Calculated properties

Calculations on an N dangling bond with three Ga back bonds close to the interface of Al2SiO5 on (0001) GaN (1.1 Å into the GaN from interface 2, the N face, (000-1), of GaN against Al2SiO5, total charge +1, reaction: among the atoms of N-H + H on an anion, a step that breaks N-H and O-H and forms N-H and O-H) with r2SCAN (remark: one path at one site in one model; a more direct path may be much lower; not checked against measurements) yield a transition state (TS) energy with the zero set at the non-interacting neutral dangling bond, gas-phase H2 and GaN valence-band-edge hole of -1.85 eV.
Calculations on an O atom (bonded to 1 In, 1 Ga and 1 Zn; 3.71 Å from the defect) at an O vacancy holding one H (charge +1; as H on metal; the missing O was bonded to 2 Ga and 1 Zn; nearest metals Ga at 1.8 Å, Zn at 2.2 Å, Ga at 2.9 Å, Zn at 3.1 Å and Zn at 3.2 Å) in a-In–Ga–Zn–O with cation ratio In:Ga:Zn = 1:1:2 with r2SCAN (remark: such values missed their lab check; a learned potential made the glass; includes a lasting rearrangement of the glass) yield a ¹⁷O QCC (C_Q) of 3.92 MHz and a quadrupolar asymmetry parameter ηQ of 0.80.
Calculations on gaseous Zr(C15H27N2)(C7H7) (C15H27N2 has SMILES CC(C)(C)c1nc(C(C)(C)C)c(C(C)(C)C)[n-]1, C7H7 has SMILES C1=CC=C[CH-]C=C1) (from the crystal with space group P21/c, 4 formula units per primitive cell) with r²SCAN on an unrelaxed geometry taken from a crystal yield a ΔE(S = 0 → S = 1) of 181 kJ mol⁻¹.
With r²SCAN+rVV10, we obtain for BF3 adsorbate on a bare hexagonal La2O3(0001) slab (undissociated, 0.83 molecules/nm²) a net Bader charge of the adsorbate of -0.07 e and a vacuum energy level shift on adsorption of 0.80 eV.
Calculations on substitutional magnesium on the aluminum site paired with substitutional yttrium on the aluminum site (MgAl–YAl) in α-Al2O3 (R-3c, #167) (charge +2, spin 3/2, about C1 symmetry, nucleus: Y with 8 O at 2.07 to 3.00 Å, part of the defect, 3.05 Å from the atom with the most spin) with r²SCAN on HSE06 geometries yield an integrated spin magnetization in the atom's Voronoi volume of 0.018 electrons.
With r2SCAN, we obtain for an added Rh atom in Ni3Si (Pm-3m, #221) (occupying a Ni site after displacing its Ni atom) a partial charge on rhodium from Bader analysis of -0.47 e, a magnetic moment on the Rh atom of 0.07 Bohr magnetons, an Ω_rel of 22.8 Å^3, a shortest Rh-Si interatomic distance of 2.51 Å and a shortest Rh-Ni interatomic distance of 2.54 Å.
Calculations on substitutional aluminum on the yttrium site paired with a native oxygen interstitial (Al_Y–O_i) in cubic Y2O3 (charge +1, spin 1/2, on the Y site with 6 O at a mean 2.28 Å, about C1 symmetry, nucleus: O with 1 O at 1.44 Å, 1 Al at 1.92 Å and 2 Y at 2.51 to 2.67 Å, part of the defect, 2.52 Å from the atom with the most spin) with HSE06 (remark: this charge is never the stable one) yield a ¹⁷O principal hyperfine coupling constant (smallest in magnitude) of -1.46 MHz, an oxygen-17 hyperfine interaction tensor eigenvalue with the middle absolute value of -2.18 MHz, a ¹⁷O HFC principal value Aii (greatest in magnitude) of -67.8 MHz and a core-polarization contribution to the ¹⁷O isotropic hyperfine coupling constant of 18.9 MHz.
Calculations on the gas-phase ion-pair formation e⁻ + MoCl2(PMe3) → MoCl2⁻ + PMe3⁺ + e⁻ with CCSD(T)//ωB97X-D3(BJ) (remark: not checked against measurements) yield a 0 K thermochemical threshold energy of 7.20 eV.
With binary-encounter-Bethe (BEB) theory on G0W0 levels//ωB97X-D3(BJ), we obtain for gaseous SnCpMe3 (name: (cyclopentadienyl)trimethyltin) (remark: not checked against measurements) a k_ion (Maxwellian electrons, kBT = 2 eV) of 1.1e-15 m³/s, a k_ion (Maxwellian electrons, kBT = 3 eV) of 7.3e-15 m³/s, a k_ion (Maxwellian electrons, kBT = 5 eV) of 4.2e-14 m³/s and a k_ion (Maxwellian electrons, kBT = 10 eV) of 2e-13 m³/s.
With ωB97X-D3(BJ), we obtain for the abstraction reaction Ta(CH3)3Cl2 + CF3 → Ta(CH2)(CH3)2Cl2 + CHF3 in the gas phase an entropy of reaction at 298 K and 1 bar of 11.7 J/(mol K) and a ΔZPVE from reactants to products of 0.1 kJ mol⁻¹.
Calculations on the isolated In adatom on Pt(111) at an A step (square microfacet) with transition-state theory on r²SCAN+rVV10 with PBEsol's prefactor (remark: this method missed its lab check on barriers; the slab's magnetism may be an artefact) yield a per-path rate constant for hopping along the foot of the step at 25 °C of 460000 s⁻¹, a per-path rate constant for hopping along the foot of the step at 100 °C of 1.1e+07 s⁻¹, a per-path rate constant for hopping along the foot of the step at 250 °C of 4.1e+08 s⁻¹ and a per-path rate constant for hopping along the foot of the step at 400 °C of 3.1e+09 s⁻¹.
With r2SCAN, we obtain for Pd (Fm-3m, #225) (under uniaxial tension along [111], all other stress components relaxed) (remark: a lower, probably false magnetic state was set aside) a transverse strain perpendicular to the loading direction and to [1-10] at 1% tensile strain of -0.3 %, a transverse strain perpendicular to the loading direction and to [1-10] at 2.5% tensile strain of -0.8 %, a transverse strain perpendicular to the loading direction and to [1-10] at 5% tensile strain of -1.5 % and a transverse strain perpendicular to the loading direction and to [1-10] at 7.5% tensile strain of -2.0 %.
With HSE06 ΔSCF on r²SCAN geometries, we obtain for an O atom (of a hydroxyl; neighbours Ga at 1.87 Å (which has 4 O), Zn at 2.00 Å (4 O); H at 1.001 Å; 1.0 Å from the defect) at interstitial H (charge -1; as a hydroxyl; nearest metals Ga at 2.5 Å, Zn at 2.5 Å, In at 3.0 Å, In at 3.0 Å and Ga at 3.0 Å) in a-In–Ga–Zn–O with cation ratio In:Ga:Zn = 1:3:6 (remark: a learned potential made the glass; it may ionize in a larger cell; metals trap two of the electrons, and in HSE06 such forms are almost never as stable as charge +1; without the cell's charged background, about 0.2 eV higher per unit of positive charge) a core-electron binding energy shift ΔCEBE of O 1s from the O mean in the defect-free film of 0.74 eV.
Calculations on the gas-phase silylation Co(acac)2 + SiHCl3 → Co(SiCl3)(acac) + Hacac (Hacac: acetylacetone (enol), acac: acetylacetonate) with transition-state theory with Eckart tunneling on r²SCAN-D4//ωB97X-D3(BJ) (remark: not checked against measurements) yield a log10 of the bimolecular rate constant in cm³/(molecule·s) at 100 °C (high-pressure limit) of -30.0, a log10 of the bimolecular rate constant in cm³/(molecule·s) at 200 °C (high-pressure limit) of -26.8, a log10 of the bimolecular rate constant in cm³/(molecule·s) at 300 °C (high-pressure limit) of -24.7 and a log10 of the bimolecular rate constant in cm³/(molecule·s) at 400 °C (high-pressure limit) of -23.2.
With HSE06-D3(BJ), we obtain for the band of the O-H stretch of weakly hydrogen-bonded OH bonded to Hf and Si (one mode per cell) at the reacting site after the step (O)2HfCl2* + H2O → (O)2HfCl(OH)* + HCl (earlier: HfCl4 binds at O-H and loses Cl as HCl, then the grafted group loses Cl as HCl to another O-H) on amorphous SiO2 with 4.1 OH per nm² (1.5 nm² cell) (remark: not checked against measurements; one small patch, and a learned potential made the glass; the product may have lower forms) an infrared band strength per cell for out-of-plane polarisation of 34 km/mol.
Calculations on the tetragonal polymorph of HfO2 (P42/nmc) with 12.5% of its cation sites taken by Al and 6.25% by W (σ = 0, single SQS configuration, Hf26Al4W2O64) with r²SCAN+rVV10 (remark: the tetragonal cell is distorted, and is tetragonal only on average) yield an ECN of O of 2.9 and an average length of bonds to O of 2.055 Å.
Calculations on cubic SrTiO3 (Pm-3m) doped with Sn on 12.5% of the Ti sites (2.1×10²¹ cm⁻³) (periodic charge-neutral doping, pristine r2SCAN lattice constants, SOC not included) with r2SCAN (remark: not checked against measurements; forms that distort the whole host were lower) yield a VBM shift upon doping, with host-core alignment of -0.053 eV, a valence-band-edge spectral weight after doping of 100 %, an atom-projected weight of Sn at the valence band edge EV of 0.0 %, a ΔE_CBM (doped minus undoped, host cores aligned) of 0.064 eV, a Bloch character retained by the conduction band edge of 61 % and a Sn character of the CBM of 0.0 %.
With rev-vdW-DF2, we obtain for a bilayer of MoSiGeN4 (N-Si-N-Mo-N-Ge-N from the bottom) sliding from AbBcBbA BaAcAaB to AbBcBbA CbBaBbC stacking (stacking sequence read from the bottom up, capital letters denote anions) (remark: not checked against measurements; this method probably binds layers somewhat too strongly) an interlayer binding energy (in AbBcBbA BaAcAaB stacking) of 24.34 meV/Å², a sliding barrier (out of AbBcBbA BaAcAaB stacking) of 39.77 meV per unit cell, a sliding barrier per area (out of AbBcBbA BaAcAaB stacking) of 5.259 meV/Å² and a sliding barrier (out of AbBcBbA CbBaBbC stacking) of 0.84 meV per unit cell.
Calculations on the reaction Al(CH3CH(CH2)CH3)I* → AlI* + CH3CH(CH2)CH3* on Al/Cu-terminated η2-CuAl(001) (axes b < c < a) with RPBE//rev-vdW-DF2 yield a forward barrier Ea,fwd, referenced to the adsorbed reactant of 0.73 eV.
Calculations on HNMe2 adsorbed on AlN(10-10), with one OH on each top Al and one H on each top N (undissociated, 1.08 molecules/nm²) with r²SCAN+rVV10 (remark: the surface is metastable, as it has a lower form) yield a surface deformation energy of 0.16 eV, an energy cost of distorting the adsorbate from its free geometry to its adsorbed geometry of 0.01 eV, an adsorbate-surface interaction energy relative to the deformed fragments of -0.82 eV and a nonlocal correlation contribution to the adsorption energy (dispersion) of -0.19 eV.
Calculations on the recoil ejection of W from the surface of bare W(100) (kick 25° from the outward normal at a random open azimuth to the W atom, which has 9 W-W bonds to the surface and is outermost, 0.80 nm² cell at 0 K, one trajectory after a recoil of 13.4 eV) with r²SCAN molecular dynamics yield an atomic-sphere magnetic moment of the W at t = 17.44 fs of 1.35 Bohr magnetons, an atomic-sphere magnetic moment of the W at t = 32.99 fs of 2.61 Bohr magnetons, an atomic-sphere magnetic moment of the W at t = 49.53 fs of 3.15 Bohr magnetons, an atomic-sphere magnetic moment of the W at t = 70 fs of 3.46 Bohr magnetons, an atomic-sphere magnetic moment of the W at t = 94.9 fs of 3.81 Bohr magnetons and an atomic-sphere magnetic moment of the W at t = 121.36 fs of 4.02 Bohr magnetons.
With LAK on r²SCAN geometries, we obtain for a Ga atom (bonded to 4 O; 2.64 Å from the defect) at interstitial H (charge -1; as H on metal; nearest metals Ga at 1.8 Å, In at 1.9 Å, Ga at 2.6 Å, In at 2.8 Å and Zn at 3.5 Å) in InGaZnO4 quenched into the amorphous state at 3 K ps⁻¹ (remark: such values missed their lab check; a learned potential made the glass; usually not the lowest form at this charge; includes a lasting rearrangement of the glass) a NQCC C_Q for Ga-71 of -21.1 MHz.
Calculations on a Ge dangling bond with mixed back-bonding (two Si, one Ge) near SiO2-covered relaxed Si0.5Ge0.5(001) (0.5 Å into the Si0.5Ge0.5 from interface 2, total charge +1, reaction: Ge-H + H on an anion → bare Ge + H2) with r²SCAN + transition-state theory with a kT/h prefactor (remark: one path at one site in one model; the same calculation in HSE06 missed its lab check) yield a decadic logarithm of the forward rate constant in 1/s, corrected for zero-point energy, at 125 °C of 8.2, a decadic logarithm of the forward rate constant in 1/s, corrected for zero-point energy, at 400 °C of 10.4, a log10 of the backward rate constant in s⁻¹, including ZPE correction, at 125 °C of 9.7 and a log10 of the backward rate constant in s⁻¹, including ZPE correction, at 400 °C of 11.2.
With LAK on r²SCAN geometries, we obtain for a Ga atom (bonded to 4 O; 3.62 Å from the defect) at interstitial H (charge -1; as a hydroxyl; nearest metals Zn at 2.4 Å, Zn at 2.5 Å, Ga at 2.6 Å, Zn at 2.7 Å and Ga at 3.2 Å) in amorphous Ga-Zn oxide (Ga:Zn = 1:2) (remark: such values missed their lab check; a learned potential made the glass; the structure isn't a minimum in HSE06; metals trap two of the electrons, and in HSE06 such forms are almost never as stable as charge +1; includes a lasting rearrangement of the glass) a NQCC C_Q for Ga-71 of -6.0 MHz.
With binary-encounter-Bethe (BEB) theory on G0W0 levels//ωB97X-D3(BJ), we obtain for gaseous Zr(OMe)4(NCMe) (name: (acetonitrile)tetramethoxozirconium) (remark: not checked against measurements) a total electron impact ionisation cross-section at 70 eV of 32.1 Å², a total electron impact ionisation cross-section at 100 eV of 31.7 Å², a total electron impact ionisation cross-section at 200 eV of 25.8 Å², a total electron impact ionisation cross-section at 500 eV of 15.5 Å² and a total electron impact ionisation cross-section at 1000 eV of 9.45 Å².
With ωB97M-V//ωB97X-D3(BJ), we obtain for the reaction GaCl2(NiPr2)(g) → GaCl(NiPr2)(g) + Cl(g) (remark: not checked against measurements) a dissociation energy at 0 K of 4.37 eV.
Calculations on the dissociation of Ta(CH3)2(NH3)Cl2* into Ta(CH3)2(NH2)Cl2* and H* on N-terminated ε-TaN(10-11) with r²SCAN+rVV10//rev-vdW-DF2 (remark: this method puts whole depositions too far uphill; a bond is so stretched that an adsorbate may be little more than its pieces) yield an energy of reaction with all species adsorbed separately of -1.44 eV.
With rev-vdW-DF2, we obtain for the band of the symmetric N-H stretch of weakly hydrogen-bonded NH2 bonded to Hf and Si (2 modes per cell) at the reacting site after the step N-HfCl3* + N2H4 → N-HfCl2(NHNH2)* + HCl (earlier: HfCl4 binds at N-H and loses Cl as HCl) on β-phase Si3N4 (0001) surface with areal densities of 6.0 NH2/nm² and 6.0 NH/nm² (cell covering 1.5 square nanometres) (remark: not checked against measurements; the product may have lower forms) an infrared band strength per cell for out-of-plane polarisation of 19 km/mol.
With r²SCAN+rVV10, we obtain for the reaction SiH4(g) + H* → SiH3* + H2(g) (exchange with a surface group; the molecule's Si atom gives one of its own H atoms to the leaving group, and takes the surface's) at a surface Si atom on 4H-SiC(11-20) with an adlayer of H (calculated in a cell of 1.07 square nanometers) a length of the new Si-Si bond in the product of 2.36 Å and a newly formed Si–H bond distance in the final state of 1.49 Å.
Calculations on substitutional lutetium on the hafnium site paired with the oxygen vacancy (LuHf–VO) in baddeleyite-type HfO2 (O site with 3 Hf ligands, mean bond length 2.08 Å, net spin moment 0 μB when the charge is +1 and 1 μB when it is 0, metastable geometry at charge 0) with DD-r²SCAN (remark: the host also self-traps holes; such values missed their lab check) yield a spectral width of the emission at T = 0 K (h⁺ capture, initial q = 0) of 0.52 eV.
Calculations on C-on-O substitutional defect near the amorphous HfO2/amorphous In3GaZn2O8 heterointerface (depth in a-In3GaZn2O8 = 2.5 Å, relative to interface 1) with HISS (remark: one site in one model; one charge is only metastable; the glass itself may hold the carrier; includes a wider rearrangement of the stack; its depth differs with its charge; the same calculation in HSE06 missed its lab check) yield a thermodynamic transition level ε(+4/+3) relative to the valence band maximum of amorphous In3GaZn2O8 of 3.79 eV and a thermodynamic transition level ε(+2/-2) relative to the valence band maximum of amorphous In3GaZn2O8 of 3.51 eV.
Calculations on MoSSe bilayer in the midpoint stacking of AbA BcB and AbA CaC, layers Se-Mo-S (lower) and S-Mo-Se (upper) counted from the bottom (strain: -4% biaxial, stacking order: bottom → top, anions: uppercase) with LDA (remark: not checked against measurements) yield an energy difference ΔE with respect to the AbA BcB stacking order of 17.93 meV per unit cell and an interlayer spacing d (between the facing atomic planes) of 3.070 Å.